Calculated properties

CuFe2Se4 (space group Fd-3m) by r²SCAN => permittivity at 633 nm (ε1) 2.4, permittivity at 633 nm (ε2) 11
La4SnAsTe2 (space group P2/m) by r²SCAN+rVV10 => permittivity at 633 nm (ε1) 6.7, permittivity at 633 nm (ε2) 6.7
La2Pt3AuAs4 (space group P-4m2) by r²SCAN => permittivity at 633 nm (ε1) 5.2, permittivity at 633 nm (ε2) 14
Sc2Rh5B2P (space group P4/mbm) by r²SCAN => permittivity at 633 nm (ε1) 8.7, permittivity at 633 nm (ε2) 19
Rb2TlTeSe (space group P21/m) by r²SCAN+rVV10 => permittivity at 633 nm (ε1) 5.2, permittivity at 633 nm (ε2) 1.4
Sr2CuOsO6 (space group I4/m) by r²SCAN+U => permittivity at 633 nm (ε1) 7.2, permittivity at 633 nm (ε2) 0.62
Sc5Bi (space group Cmmm) by r²SCAN => permittivity at 633 nm (ε1) 1.3, permittivity at 633 nm (ε2) 14
CaMnAs2 (space group P4/nmm) by r²SCAN => permittivity at 633 nm (ε1) 3.7, permittivity at 633 nm (ε2) 7.9
Ti5Co4In (space group P4/mmm) by r²SCAN => permittivity at 633 nm (ε1) 9.7, permittivity at 633 nm (ε2) 20
1T-MoS2 by r²SCAN+rVV10 => permittivity at 633 nm (ε1) -0.49, permittivity at 633 nm (ε2) 7.2
cementite-type Pd3P by r²SCAN => permittivity at 633 nm (ε1) -3.8, permittivity at 633 nm (ε2) 17
Ag2Zn3Al7 (space group P2/m) by r²SCAN => permittivity at 633 nm (ε1) -39, permittivity at 633 nm (ε2) 33
Hf2ZrAlN (space group Cmcm) by r²SCAN => permittivity at 633 nm (ε1) 6.2, permittivity at 633 nm (ε2) 18
Ba2AgAl3 (space group Cm) by r²SCAN => permittivity at 633 nm (ε1) 2.6, permittivity at 633 nm (ε2) 14
Zr2MnRh (space group P4/mmm) by r²SCAN => permittivity at 633 nm (ε1) -5.8, permittivity at 633 nm (ε2) 19
LaScGe3 (space group P63/mmc) by r²SCAN => permittivity at 633 nm (ε1) 3.0, permittivity at 633 nm (ε2) 20
Ti3CuAl3Ge2 (space group P-62m) by r²SCAN => permittivity at 633 nm (ε1) 1.4, permittivity at 633 nm (ε2) 21
ScAu8Al2 (space group C2/m) by r²SCAN => permittivity at 633 nm (ε1) -10, permittivity at 633 nm (ε2) 26
Mg6ZnGa (space group Amm2) by r²SCAN => permittivity at 633 nm (ε1) -35, permittivity at 633 nm (ε2) 19
Pd6Au5As (space group Immm) by r²SCAN => permittivity at 633 nm (ε1) -7.6, permittivity at 633 nm (ε2) 18
Mg2RhIn (space group P4/mmm) by r²SCAN => permittivity at 633 nm (ε1) -14, permittivity at 633 nm (ε2) 17
Ba2Au4GeSb3 (space group P-4m2) by r²SCAN+rVV10 => permittivity at 633 nm (ε1) 2.9, permittivity at 633 nm (ε2) 15
Y3GeSe2 (space group P-3m1) by r²SCAN => permittivity at 633 nm (ε1) 5.4, permittivity at 633 nm (ε2) 8.7
Mg2FeCo3 (space group R-3m) by r²SCAN => permittivity at 633 nm (ε1) -12, permittivity at 633 nm (ε2) 19
Nb6RuAl (space group Pm-3) by r²SCAN => permittivity at 633 nm (ε1) -14, permittivity at 633 nm (ε2) 34
Sr2ScSnO6 (space group Fm-3m) by r²SCAN => permittivity at 633 nm (ε1) 2.0, permittivity at 633 nm (ε2) 0.11
Ba4CuSb3O12 (space group Im-3m) by r²SCAN => permittivity at 633 nm (ε1) 3.4, permittivity at 633 nm (ε2) 1.2
Mg5ZnSn (space group P4/mmm) by r²SCAN => permittivity at 633 nm (ε1) -13, permittivity at 633 nm (ε2) 42
Sc6RuSb2 (space group P-62m) by r²SCAN => permittivity at 633 nm (ε1) 2.1, permittivity at 633 nm (ε2) 10
V12GaAs3 (space group Pmmm) by r²SCAN => permittivity at 633 nm (ε1) 2.8, permittivity at 633 nm (ε2) 36
Hf2Rh5Ge (space group Pbam) by r²SCAN => permittivity at 633 nm (ε1) 15, permittivity at 633 nm (ε2) 26
Pt7Al2Sn (space group I4/mmm) by r²SCAN => permittivity at 633 nm (ε1) -5.9, permittivity at 633 nm (ε2) 25